Simulation summary

formula	symmetry	case	theory	remark	result
wurtzite ZnO	P63mc	N on O's site next to interstitial Li	DFT-HSE06	-	binding energy (positive if they attract) (Fermi level at mid-gap) 0.58 eV; binding energy (positive if they attract) (Fermi level at the conduction band's bottom) 0.70 eV; binding energy (positive if they attract) (between neutral defects) 1.84 eV
Si3N4	-	Br migration by the interstitial mechanism, β-phase, charge +1	RPA+ on HSE06's orbitals	this method missed its lab check	migration barrier (along [0 0 1]) 0.31 eV
MnTi2Se6	C2/m	-	r2SCAN+rVV10	-	magnetisation 0.18 T; spin polarisation at Fermi level 66 %
CuBSe2	Pna21	Be incorporated on the B sublattice	DFT-HSE06	-	transition level above valence band (0/-1) 0.07 eV; transition level below conduction band (0/-1) 2.54 eV
Cd(NH3)2B6O10N2H6(110)	Fdd2	H (out of NH4B2O2) termination above a half-occupied layer of O, B, NH3B2O2 (out of NH4B2O2) and H2O2, from the bulk band edges	DFT-HSE06	-	ionization energy 7.87 eV
Cs2Te2	Pbam	Sb on Te's site	DFT-HSE06	-	transition level above valence band (+1/0) 0.00 eV; transition level below conduction band (+1/0) 1.83 eV; transition level above valence band (0/-1) 0.87 eV; transition level below conduction band (0/-1) 0.96 eV
Dy4B4O11F2(100)	C2/c	O termination above Dy, from the bulk band edges	DFT-HSE06	4f levels left out	electron affinity 0.27 eV
BaTi4O9	Pmmn	F on O's site, site 4e at 0.25 0.6 0.94, in the growth that favours it most	r2SCAN with HSE06 band edges	further charges may be stable	formation energy with Fermi level in mid gap -1.12 eV
BaBiBS4(001)	C2/m	2 S termination above B	DFT-r2SCAN	-	surface energy 0.16 J/m2
Ca2ScRuO6(10-1)	P21/c	O termination above O and O	DFT-r2SCAN	-	tensile surface stress averaged over directions 1.6 N/m
SiC	-	N migration by the vacancy mechanism, 4H, on C's site, paired with a vacancy of C, charge -1	DFT-r2SCAN	this method missed its lab check	migration barrier (within the (0 0 1) plane) 3.85 eV
MgCdGe2As4	I-4	neutral Mg vacancy, Mg-rich	r2SCAN+rVV10	-	defect formation energy 3.10 eV
Ni3PtSi2(111)	P4mm	Si termination above Pt and, on the other side, Si termination above Ni	DFT-r2SCAN	-	mean surface energy 1.60 J/m²; mean tensile surface stress averaged over directions 3.0 N/m
KZn4P3	R-3m	interstitial P	r2SCAN with HSE06 band edges	further charges may be stable	transition level above valence band (0/-1) 0.01 eV; transition level below conduction band (0/-1) 1.19 eV
YOF (yttrium oxyfluoride)	Pnma	(101) slab, F (out of YF) termination above Y (out of YF) and O	DFT-r2SCAN	-	empty surface states below conduction bottom 0.63 eV; tensile surface stress averaged over directions 1.0 N/m
La4N2Se3	C2/c	N-on-Se antisite defect, 4e site (0, 0.4, 0.25)	r2SCAN+rVV10 with HSE06 band edges	-	zero phonon line (electron capture at charge 0) 1.68 eV; relaxation energy (electron capture at charge 0) 0.66 eV; mean phonon energy (electron capture at charge 0) 30 meV; lower bound on the Huang Rhys factor (electron capture at charge 0) 22.1; classical barrier to nonradiative capture (electron capture at charge 0) 0.39 eV; emission peak if radiative (electron capture at charge 0) 1.02 eV